crystal & case & theory & remark & CBM depth below vacuum [eV] \\
\hline
ordered MoSe0.5Te1.5 & 2D sheet & HSE06@PBE & doubtful & 3.48 \\
ScTeCl & 2D sheet, +1% uniaxial strain along a shortest lattice vector & PW91 & - & 4.96 \\
InSbSe2Te & 2D sheet & GGA-PBEsol & doubtful & 5.03 \\
AlOCl & 2D sheet & r²SCAN & - & 1.42 \\
CoCl2 & 2D sheet, +2% uniaxial strain along a shortest lattice vector & r²SCAN & - & 5.43 \\
CdO & 2D sheet & HSE03 & - & 3.87 \\
GeSe & 2D sheet, +1% biaxial strain in its plane & HSEsol & - & 3.35 \\
In2SbBr & 2D sheet, on the lattice of In2SbCl & vdW-DF-C09 & doubtful & 2.98 \\
InSe & 2D sheet & GGA-PBEsol & - & 4.37 \\
GeCrTe3 & 2D sheet & GGA-PBEsol & - & 4.69 \\
HfPtSe2Te2 & sheet & GGA-PBEsol & doubtful & 4.52 \\
CdBr2 & 2D sheet, -0.75% biaxial strain in its plane & r²SCAN & - & 3.60 \\
Sb2S3 & 2D sheet & PW91 & - & 4.36 \\
WSeTe & sheet & GGA-PBE & - & 3.66 \\
ordered GeS0.5Se0.5 & 2D sheet & GGA-PBE & - & 3.35 \\
ZrSnS4 & sheet & RPBE & - & 6.32 \\
SnZnSe2 & sheet, on the lattice of SnZnS2 & r²SCAN & doubtful & 3.80 \\
InGaSe2 & sheet, -0.75% biaxial strain in its plane & r²SCAN & doubtful & 4.26 \\
BiSbTe3 & 2D sheet, -0.5% biaxial strain in its plane & PBEsol+D3(BJ) & - & 4.07 \\
MoSSe & sheet & GGA-PBE & doubtful & 4.53 \\
GeO & 2D sheet & r²SCAN & - & 3.20 \\
WMoO6 & sheet & r2SCAN+rVV10 & doubtful & 7.14 \\
LaYGeI2 & 2D sheet, +1.5% biaxial strain in its plane & PW91+SOC & doubtful & 4.48 \\
PbBrI & 2D sheet & PBE+D3(BJ) & doubtful & 3.78 \\
ZrSeS & 2D sheet, on the lattice of SnSeS & GGA-PBE & - & 5.12 \\
Cd3ZnI8 & sheet & RPBE & - & 3.57 \\
In2GaAl3S9 & sheet & HSEsol & doubtful & 5.34 \\
ordered W0.5Mo0.5Se2 & 2D sheet, +3% biaxial strain in its plane & GGA-PBEsol & - & 4.10 \\
PtS2 & sheet, +1% biaxial strain in its plane & r²SCAN & - & 4.64 \\
ordered Hf0.5Ti0.5S3 & 2D sheet, +1% biaxial strain in its plane & GGA-PBEsol & doubtful & 5.25 \\
PdSeO3 & sheet & HSE06@PBE & - & 3.70 \\
W2MoS6 & 2D sheet, +2.4% uniaxial strain in its plane, at right angles to a shortest lattice vector, other dimensions held & GGA-PBE & - & 4.13 \\